DFT results

With PBEsol on r2SCAN geometries, we obtain for Ge_N at the (111) intrinsic stacking fault in GaN [F-43m] (charge state -1) (remark: not checked against measurements) a segregation energy (on the site nearest the fault plane, negative if bound, from the side of the polar fault on which the guest's energy is lower) of 0.177 eV and a segregation energy (on the lowest site near the fault, negative if bound, from the side of the polar fault on which the guest's energy is lower) of 0.056 eV.
Calculations on ReSiZr [P-62m] (structure optimized with r2SCAN) with HSE06 + Boltzmann transport with a constant mean free path (remark: not checked against measurements) yield a transverse orbital magnetoresistance Δρ/ρ (averaged over three axes, with field times mean free path at 100 T nm) of 0.94 %, a transverse orbital magnetoresistance Δρ/ρ (averaged over three axes, with field times mean free path at 1000 T nm) of 29 %, a longitudinal orbital magnetoresistance Δρ/ρ (averaged over three axes, with field times mean free path at 100 T nm) of 0.56 % and a longitudinal orbital magnetoresistance Δρ/ρ (averaged over three axes, with field times mean free path at 1000 T nm) of 9.4 %.
With vdW-DF2, we obtain for W(NtBu)2(NMe2)2 adsorbed on bare Ir(111) (molecular adsorption, coverage 0.63 nm⁻²) a shortest bond from adsorbate W to surface Ir of 2.72 Å.
Calculations on the reaction MoH2(Cp)* → MoH2* + (Cp)* on Mo(110) with rev-vdW-DF2 (remark: this method missed its lab check) yield an activation barrier from the adsorbed reactant of 0.39 eV.